Computed values

Calculations on hexagonal WB (tungsten monoboride) (space group No. 187) with DFT (PBEsol) yield an elastic Debye temperature of 366.9 K. Experiment gives WB (I41/amd) a Debye temperature of 391 K (calorimetric, low-temperature specific heat).